Calculated properties

## zinc-blende Ge₀.₅Si₀.₅ (No. 216), Sr dopant on a Si site, ordered model, neutral, Sr relaxed off the site, like an interstitial beside a vacancy, 1e20 defects/cm³
HSE06 (partly with r2SCAN force constants) + T-matrix and Boltzmann transport results
remark: the same calculation in r2SCAN missed its lab check; rough, as its electronic state depends on the k-points; the real, disordered material conducts heat much less well; rough, as an atom is too loosely held to be harmonic
lattice thermal conductivity at 300 K (with only the defect's mass change): 79.3 W/(m K)
lattice thermal conductivity at 300 K (with only the defect's force-constant change): 30.1 W/(m K)

## monoclinic HfO2 (P21/c), interstitial F, charge -1, no free-carrier scattering, averaged over directions
r2SCAN + T-matrix and Boltzmann transport results
remark: this method missed its lab check on dopants that give free carriers; the defect's scattering is probably a little low; the host's anharmonic force constants fit less well than usual
lattice thermal conductivity at 300 K (1e17 defects/cm³): 13.0 W/(m K)
lattice thermal conductivity at 300 K (1e18 defects/cm³): 13.0 W/(m K)
lattice thermal conductivity at 300 K (1e19 defects/cm³): 12.6 W/(m K)
lattice thermal conductivity at 300 K (1e20 defects/cm³): 10.4 W/(m K)
lattice thermal conductivity at 300 K (1e21 defects/cm³): 5.46 W/(m K)

## cubic diamond (C), substitutional Te impurity, charge +1, 1 unpaired electron, no free-carrier scattering, 1e20 defects/cm³
PBEsol (partly with r2SCAN force constants) + T-matrix and Boltzmann transport results
remark: the same calculation in r2SCAN missed its lab check on dopants that give free carriers; leaves out scattering by the defect's spin or reorientation; from a small supercell, whose images affect the defect strongly
lattice thermal conductivity at 300 K (free paths limited by boundaries to 20 nm): 59.7 W/(m K)
lattice thermal conductivity at 300 K (free paths limited by boundaries to 100 nm): 144 W/(m K)
lattice thermal conductivity at 300 K (free paths limited by boundaries to 1000 nm): 227 W/(m K)

## 4H-SiC, F interstitial, 4H polytype, charge +1, no free-carrier scattering, 1e20 defects/cm³, averaged over directions
r2SCAN + T-matrix and Boltzmann transport results
remark: this method missed its lab check on dopants that give free carriers; the defect's scattering is probably a little low; rough, as an atom is too loosely held to be harmonic
lattice thermal conductivity at 300 K (with only the defect's force-constant change, as if it had no mass): 264 W/(m K)

## AlAs, B dopant on an As site, neutral, 2 unpaired electrons, 1e20 defects/cm³
PBEsol (partly with r2SCAN force constants) + T-matrix and Boltzmann transport results
remark: the same calculation in r2SCAN missed its lab check; leaves out scattering by the defect's spin or reorientation; rough, as its electronic state depends on the k-points; sensitive to a small gap between the defect's levels
lattice thermal conductivity at 300 K (with only the defect's mass change): 46.8 W/(m K)
lattice thermal conductivity at 300 K (with only the defect's force-constant change): 29.5 W/(m K)

## GaAs, Co interstitial, charge +1, 2 unpaired electrons, no free-carrier scattering, 1e20 defects/cm³
r2SCAN + T-matrix and Boltzmann transport results
remark: this method missed its lab check on dopants that give free carriers; the defect's scattering is probably a little low; leaves out scattering by the defect's spin or reorientation
lattice thermal conductivity at 300 K (free paths limited by boundaries to 20 nm): 6.06 W/(m K)
lattice thermal conductivity at 300 K (free paths limited by boundaries to 100 nm): 12.6 W/(m K)
lattice thermal conductivity at 300 K (free paths limited by boundaries to 1000 nm): 22.4 W/(m K)

## monoclinic Ga₂O₃, W dopant on a Ga site, octahedral Ga site, charge +2, 1 unpaired electron, no free-carrier scattering, 1e20 defects/cm³, averaged over directions
HSE06 (partly with r2SCAN force constants) + T-matrix and Boltzmann transport results
remark: the same calculation in r2SCAN missed its lab check on dopants that give free carriers; the defect's scattering is probably a little low; leaves out scattering by the defect's spin or reorientation
lattice thermal conductivity at 300 K (with only the defect's force-constant change): 14.3 W/(m K)

## β-Si₃N₄, Hf dopant on a Si site, charge -2, no free-carrier scattering, 1e20 defects/cm³, averaged over directions
r2SCAN + T-matrix and Boltzmann transport results
remark: this method missed its lab check on dopants that give free carriers; the defect's scattering is probably a little low; this method makes the pure crystal's conductivity far too high
lattice thermal conductivity at 300 K (free paths limited by boundaries to 20 nm): 14.2 W/(m K)
lattice thermal conductivity at 300 K (free paths limited by boundaries to 100 nm): 21.9 W/(m K)
lattice thermal conductivity at 300 K (free paths limited by boundaries to 1000 nm): 30.1 W/(m K)

## cubic BAs (No. 216), Ni dopant on a B site, charge +1, no free-carrier scattering, 1e20 defects/cm³
r2SCAN + T-matrix and Boltzmann transport results
remark: this method missed its lab check on dopants that give free carriers; rough, as its electronic state depends on the k-points
lattice thermal conductivity at 300 K (with only the defect's mass change): 304 W/(m K)
lattice thermal conductivity at 300 K (with only the defect's force-constant change): 93.9 W/(m K)

## InAs, Au dopant on an In site, neutral, 2 unpaired electrons, 1e20 defects/cm³
r2SCAN + T-matrix and Boltzmann transport results
remark: this method missed its lab check; leaves out scattering by the defect's spin or reorientation; the host's gap nearly or wholly closes in this functional; sensitive to a small gap between the defect's levels
lattice thermal conductivity at 300 K (free paths limited by boundaries to 20 nm): 2.33 W/(m K)
lattice thermal conductivity at 300 K (free paths limited by boundaries to 100 nm): 3.98 W/(m K)
lattice thermal conductivity at 300 K (free paths limited by boundaries to 1000 nm): 6.07 W/(m K)

## ZnInGaO₄ (No. 160), Mn dopant on a Zn site, ordered model, charge +1, 4 unpaired electrons, no free-carrier scattering, 1e20 defects/cm³, averaged over directions
r2SCAN + T-matrix and Boltzmann transport results
remark: this method missed its lab check on dopants that give free carriers; the defect's scattering is probably a little low; leaves out scattering by the defect's spin or reorientation; the real, disordered material conducts heat much less well
lattice thermal conductivity at 300 K (free paths limited by boundaries to 20 nm): 5.29 W/(m K)
lattice thermal conductivity at 300 K (free paths limited by boundaries to 100 nm): 9.23 W/(m K)
lattice thermal conductivity at 300 K (free paths limited by boundaries to 1000 nm): 15.5 W/(m K)

## bixbyite In₂O₃, Si dopant on an O site, charge +4, Si relaxed off the site, like an interstitial beside a vacancy, no free-carrier scattering, 1e20 defects/cm³
PBEsol (partly with r2SCAN force constants) + T-matrix and Boltzmann transport results
remark: the same calculation in r2SCAN missed its lab check on dopants that give free carriers; the defect's scattering is probably a little low
lattice thermal conductivity at 300 K (free paths limited by boundaries to 20 nm): 2.46 W/(m K)
lattice thermal conductivity at 300 K (free paths limited by boundaries to 100 nm): 3.14 W/(m K)
lattice thermal conductivity at 300 K (free paths limited by boundaries to 1000 nm): 4.34 W/(m K)

## wurtzite InN (P63mc), interstitial Fe, charge +2, 4 unpaired electrons, no free-carrier scattering, 1e20 defects/cm³, averaged over directions
r2SCAN + T-matrix and Boltzmann transport results
remark: this method missed its lab check on dopants that give free carriers; the defect's scattering is probably a little low; leaves out scattering by the defect's spin or reorientation
lattice thermal conductivity at 300 K (free paths limited by boundaries to 20 nm): 8.48 W/(m K)
lattice thermal conductivity at 300 K (free paths limited by boundaries to 100 nm): 16.6 W/(m K)
lattice thermal conductivity at 300 K (free paths limited by boundaries to 1000 nm): 30.8 W/(m K)

## ZnTe, In dopant on a Zn site, charge +1, no free-carrier scattering, 1e20 defects/cm³
r2SCAN + T-matrix and Boltzmann transport results
remark: this method missed its lab check on dopants that give free carriers; the defect's scattering is probably a little low; the change in the bonds probably reaches beyond the atoms calculated
lattice thermal conductivity at 300 K (free paths limited by boundaries to 20 nm): 2.81 W/(m K)
lattice thermal conductivity at 300 K (free paths limited by boundaries to 100 nm): 5.91 W/(m K)
lattice thermal conductivity at 300 K (free paths limited by boundaries to 1000 nm): 11.4 W/(m K)

## alpha-Al₂O₃, H dopant on an O site, charge -2, 1 unpaired electron, H relaxed off the site, like an interstitial beside a vacancy, no free-carrier scattering, 1e20 defects/cm³, averaged over directions
PBEsol (partly with r2SCAN force constants) + T-matrix and Boltzmann transport results
remark: the same calculation in r2SCAN missed its lab check on dopants that give free carriers; the defect's scattering is probably a little low; leaves out scattering by the defect's spin or reorientation
lattice thermal conductivity at 300 K (with only the defect's force-constant change): 22.4 W/(m K)

## AlN, As interstitial, neutral, 1 unpaired electron, 1e20 defects/cm³, averaged over directions
PBEsol (partly with r2SCAN force constants) + T-matrix and Boltzmann transport results
remark: the same calculation in r2SCAN missed its lab check; leaves out scattering by the defect's spin or reorientation
lattice thermal conductivity at 300 K (with only the defect's force-constant change, as if it had no mass): 115 W/(m K)

## ZnO, Mn dopant on a Zn site, neutral, 5 unpaired electrons, 1e20 defects/cm³, averaged over directions
HSE06 (partly with r2SCAN force constants) + T-matrix and Boltzmann transport results
remark: the same calculation in r2SCAN missed its lab check; leaves out scattering by the defect's spin or reorientation
lattice thermal conductivity at 300 K (free paths limited by boundaries to 20 nm): 10.8 W/(m K)
lattice thermal conductivity at 300 K (free paths limited by boundaries to 100 nm): 22.0 W/(m K)
lattice thermal conductivity at 300 K (free paths limited by boundaries to 1000 nm): 38.2 W/(m K)

## wurtzite GaN (P63mc), interstitial F, charge +1, no free-carrier scattering, 1e20 defects/cm³, averaged over directions
r2SCAN + T-matrix and Boltzmann transport results
remark: this method missed its lab check on dopants that give free carriers; the defect's scattering is probably a little low; rough, as an atom is too loosely held to be harmonic; its structure depends on the supercell's size
lattice thermal conductivity at 300 K (free paths limited by boundaries to 20 nm): 16.7 W/(m K)
lattice thermal conductivity at 300 K (free paths limited by boundaries to 100 nm): 37.3 W/(m K)
lattice thermal conductivity at 300 K (free paths limited by boundaries to 1000 nm): 68.4 W/(m K)

## diamond-cubic Ge (Fd-3m), Nb on Ge's site, neutral, 1 unpaired electron, Nb relaxed off the site, like an interstitial beside a vacancy
HSE06 (partly with r2SCAN force constants) + T-matrix and Boltzmann transport results
remark: the same calculation in r2SCAN missed its lab check; leaves out scattering by the defect's spin or reorientation; rough, as it's largely extrapolated to long waves; rough, as its electronic state depends on the k-points
lattice thermal conductivity at 300 K (1e21 defects/cm³): 11.6 W/(m K)

## diamond cubic Si (Fd-3m), interstitial Pd, neutral
PBEsol (partly with r2SCAN force constants) + T-matrix and Boltzmann transport results
remark: the same calculation in r2SCAN missed its lab check; rough, as an atom is too loosely held to be harmonic
lattice thermal conductivity at 300 K (1e17 defects/cm³): 130 W/(m K)
lattice thermal conductivity at 300 K (1e18 defects/cm³): 125 W/(m K)
lattice thermal conductivity at 300 K (1e19 defects/cm³): 103 W/(m K)
lattice thermal conductivity at 300 K (1e20 defects/cm³): 51.0 W/(m K)
lattice thermal conductivity at 300 K (1e21 defects/cm³): 14.6 W/(m K)

## GaP, Al interstitial, charge +1, no free-carrier scattering
HSE06 (partly with r2SCAN force constants) + T-matrix and Boltzmann transport results
remark: the same calculation in r2SCAN missed its lab check on dopants that give free carriers; the defect's scattering is probably a little low; may not be converged in the phonon mesh
lattice thermal conductivity at 300 K (1e17 defects/cm³): 112 W/(m K)
lattice thermal conductivity at 300 K (1e18 defects/cm³): 103 W/(m K)
lattice thermal conductivity at 300 K (1e19 defects/cm³): 71.3 W/(m K)
lattice thermal conductivity at 300 K (1e20 defects/cm³): 35.6 W/(m K)
lattice thermal conductivity at 300 K (1e21 defects/cm³): 16.6 W/(m K)